DFT results

## rhombohedral ScZr₃O (R3̄m), hafnium-for-zirconium substitution, 1 in 21
PBEsol results
energy of substitution: 0.17 eV

## Sr2OsH6 (Fm-3m)
HSE06 results
lattice parameter a: 7.608 Å
volumetric mass density: 5.604 g cm⁻³
mean NN distance: 1.940 Å
shortest interatomic distance: 1.724 Å

## triclinic Ga₅AlP₂Sb₄ (P1), neutral missing gallium atom (site 2 of 3), 24-atom cell
r2SCAN results
average displacement of first-nearest-neighbor atoms away from the defect site: -0.153 Å
largest displacement magnitude among host-lattice atoms: 0.447 Å

## tetragonal YMn₂B₂ (I4/mmm), neutral manganese antisite on the yttrium site, 25-atom cell
r2SCAN results
DOS near EF (about ±0.4 eV): 0.451 states/eV per atom
spin polarisation of the electronic states near the Fermi level: -9.89 %
cell spin magnetic moment: 24.93 Bohr magnetons
max. atomic spin moment ms: 4.414 Bohr magnetons

## triclinic NaSO₄ (P1̄)
HISS results
calculated direct band gap: 8.087 eV

## Fe2Pd9Bi (P4/mmm)
PBEsol results
DOS near EF (about ±0.4 eV): 0.895 states/eV per atom
spin polarisation of the electronic states near the Fermi level: -41.00 %
max. atomic spin moment ms: 3.386 Bohr magnetons

## monoclinic HfVS₂Se₂ (C2/m)
PBEsol results
magnetic moment: 0.18 μB/atom

## CaNiO3 (R-3c)
r2SCAN results
lattice parameter a: 5.300 Å
cell length c: 12.38 Å
volumetric mass density: 4.854 g cm⁻³
mean NN distance: 1.961 Å
shortest interatomic distance: 1.885 Å